Computed values

When Fe2Se3 (diiron triselenide) in R-3 is calculated with PBEsol+DMFT, the largest screened d-shell local moment in the paramagnetic phase is 1.016 Bohr magnetons, the largest instantaneous d-shell magnetic moment is 1.922 Bohr magnetons and the m*/m_band is 1.966.
When Ba2InSbP in P21/m (under 0.5 GPa) is calculated with SevenNet-l3i5 (machine-learned potential), the V/N is 36.2 Å³/atom.
We ran PET-OMat-S+D3(BJ) (machine-learned potential) on AgGaTeS in I212121 and found that its ΔHf is -0.36 eV atom⁻¹.
When Sr2Bi2O7 in C2/m is calculated with hybrid DFT (HSE06), the theoretical lowest direct bandgap is 2.911 eV.